Computed values

CaCu2Se2 (C2/m) / HSE06 / density: 5.417 g/cc / nearest-neighbor distance averaged over all atoms: 2.593 Å / mean separation ⟨d⟩ between selenium and its 4 closest neighbors: 2.514 Å